1. Tl₃Np₂PuS₆ (thallium neptunium plutonium sulfide) (space group #12): r2SCAN+rVV10 E_f -1.50 eV/atom
2. C₁₀H₂₄AlN₃ (space group #2): r2SCAN+rVV10 E_f -0.12 eV/atom
3. Sr₃ScHf₂As₆ (strontium scandium hafnium arsenide) (space group #12): r2SCAN+rVV10 E_f -1.35 eV/atom
4. H6 N4 O4 Pd1 (space group #2): r2SCAN+rVV10 E_f -0.44 eV/atom
5. C₄H₈CdF₄MoN₂O₄ (space group #154): r2SCAN+rVV10 E_f -1.09 eV/atom
6. K₄La₃US₈ (potassium lanthanum uranium sulfide) (space group #166): r2SCAN+rVV10 E_f -2.09 eV/atom
7. Fe6CoPt (space group P4/mmm): r2SCAN E_f -0.16 eV/atom
8. LiRuGa2 (space group Fm-3m): r2SCAN E_f -0.36 eV/atom
9. VRu₄Si₃ (vanadium ruthenium silicide) (space group #123): r2SCAN E_f -0.64 eV/atom
10. YFeCoP2 (space group I-4m2): r2SCAN E_f -0.94 eV/atom
11. cubic Ni₃B₇O₁₃Cl boracite: r2SCAN+U E_f -2.29 eV/atom
12. Ba₃GaO (barium gallium oxide) (space group #62): r2SCAN+rVV10 E_f -1.35 eV/atom